Simulation summary

Crystal	Symmetry	Case	Method	Remark	Net spin on the atom (in its Voronoi cell) [electrons]
diamond cubic Si	-	tellurium on a lattice site neighboring an interstitial fluorine atom, charge 0, spin 1/2, about C3v symmetry, nucleus: Si with 4 Si at 2.35 to 2.36 Å, 5.79 Å from the atom with the most spin, mean of 6 alike	PBEsol on HSE06 geometries	the cell is far too small for this state; sensitive to the k-mesh	0.006
monoclinic HfO2	-	fluorine dopant on an oxygen site neighboring a niobium dopant on a hafnium site, charge 0, spin 1, on the O site with 3 Hf at a mean 2.08 Å, about C1 symmetry, nucleus: Hf with 7 O at 2.04 to 2.26 Å, 3.33 Å from the atom with the most spin	PBEsol on HSE06 geometries	-	0.022
alpha-Al2O3	R-3c	Hf on Al's site next to a vacancy of O, charge 0, spin 1/2, about C1 symmetry, nucleus: Hf with 5 O at 2.02 to 2.34 Å, part of the defect and with the most spin	DD-PBE0 on HSE06 geometries	-	0.533
zinc blende GaAs	No. 216	silicon dopant on a gallium site neighboring an interstitial hydrogen atom, charge +1, spin 1/2, about C3v symmetry, nucleus: Ga with 4 As at 2.43 to 2.45 Å, 2.43 Å from the atom with the most spin, mean of 3 alike	DD-PBE0 on HSE06 geometries	this charge is never the stable one	0.005
4H-SiC	-	titanium dopant on a silicon site neighboring the carbon self-interstitial, 4H polytype, charge -1, spin 1/2, on the quasi-cubic site of Si, about Cs symmetry, nucleus: Si with 4 C at 1.85 to 1.90 Å, 2.89 Å from the atom with the most spin, mean of 2 alike	r2SCAN on HSE06 geometries	-	0.004
rutile (TiO2)	-	cobalt dopant on a titanium site, charge +2, spin 3/2, about Cs symmetry, nucleus: Co with 6 O at 1.81 to 1.91 Å, part of the defect, 1.83 Å from the atom with the most spin	r2SCAN on HSE06 geometries	a lower, rearranged state exists	0.738
HfZrO4	Pc	N on O's site next to Si on Hf's site, polar orthorhombic phase, Hf and Zr in alternate (001) planes, charge +2, spin 1/2, on the O site with 2 Hf and 2 Zr at a mean 2.19 Å, about C1 symmetry, nucleus: Si with 3 O at 1.64 to 1.66 Å and 1 N at 1.81 Å, part of the defect, 1.81 Å from the atom with the most spin	r2SCAN on HSE06 geometries	-	-0.003
monoclinic ZrO2	No. 14	magnesium dopant on a zirconium site neighboring a niobium dopant on a zirconium site, charge -2, spin 1/2, about C1 symmetry, nucleus: O with 3 Zr at 2.13 to 2.27 Å and 1 Nb at 2.19 Å, 2.19 Å from the atom with the most spin	r2SCAN on HSE06 geometries	-	0.029
2H-AlN	-	antimony dopant on a nitrogen site, charge -1, spin 1/2, about Cs symmetry, nucleus: Sb with 4 Al at 2.36 to 2.41 Å, part of the defect, 2.41 Å from the atom with the most spin	HSE06	-	0.000
rutile SnO2	P42/mnm	Al on Sn's site next to In on Sn's site, charge -1, spin 1/2, about Cs symmetry, nucleus: Sn with 6 O at 2.05 to 2.07 Å, 4.83 Å from the atom with the most spin	r2SCAN on HSE06 geometries	-	-0.001